| Compound | Symmetry | System | Functional | Remark | Result |
|---|---|---|---|---|---|
| monoclinic CoFeK2Se4 | C2, #5 | biaxial ε_∥ = -2.4%, (001) plane | GGA-PBE | - | D(E) averaged from about 0.2 eV below to about 0.2 eV above E_F 0.483 states/eV per atom; spin polarization ratio near the Fermi energy 78.97 %; largest local magnetic moment (spin contribution) 2.736 μ_B; strain energy 3.617 meV atom⁻¹; mean in-plane stress σ_∥ (positive = tensile) -0.862 GPa |
| SbTaS4 | P-6m2 | - | rVV10 | - | D(E) averaged from about 0.2 eV below to about 0.2 eV above E_F 0.638 states/eV per atom; G_Hill 18.61 GPa; Hill Young's modulus E_H 49.12 GPa; c11 139.8 GPa; c12 46.44 GPa; c13 14.69 GPa |
| tetragonal CGeSi14 | P-4m2, #115 | - | PET-OMat-S (machine-learned potential) | without LO-TO splitting | highest-frequency Γ mode without LO–TO splitting 612 cm^-1 |
| TaSSe | P-6m2 | - | LDA | - | V/N 19.6 A^3/atom |